## one N2 molecule on free-standing monolayer h-BN with a ten-atom hole (two fused rings) whose 8 rim atoms each carry one H, saddle-point configuration for permeation, upper denotes one of the optimized defect's two different faces
r2SCAN+rVV10 results
harmonic wavenumber of the guest with the sheet held still (highest mode): 2460 cm-1
harmonic wavenumber of the guest with the sheet held still (2nd highest mode): 154 cm-1